{"compound": "Pt5Ag4", "space_group": "I4/mmm, tetragonal", "method": "r2SCAN", "states at the Fermi level [per eV per atom]": 0.44}
{"compound": "SrCa3Zn2", "space_group": "P4mm", "method": "r2SCAN", "states at the Fermi level [per eV per atom]": 0.77}